Formula	Symmetry	Case	Functional	Result
Ta2Nb2Ir	Fmmm	-	DFT (r2SCAN)	ρ<sub>calc</sub> 14.31 g/cm^3; average nearest-neighbor distance 2.792 Å; mean Nb–neighbor distance (14 nearest neighbors) 3.015 Å
SrPdIn intermetallic	No. 62	(001) face, thickness t = 12.7 Å	DFT (r2SCAN)	workfunction 2.62 eV